Calculated properties

Experiment gives NiPt (disordered, Fm-3m) a saturation moment per atom of 0.25 μB (disordered, vibrating sample magnetometer). NiPt (R-3m) was studied in AM05, where its net moment equals 0.48 μB/atom.
Within r²SCAN, Pb2AlTaO6 (P4/mmm) (remark: doubtful) is found to have a mean electron mass of 0.44 m_e.
Within r2SCAN+rVV10, MnNiAl (P63/mmc) is found to have a density of states within about 0.2 eV of the Fermi level of 0.434 states/eV per atom, a spin polarisation near the Fermi level of -7.19 % and a largest spin moment on one atom of 3.646 μB.
PbSi7C8 (R3m) was studied in GGA-PBEsol, where its energy of formation equals 0.06 eV/atom.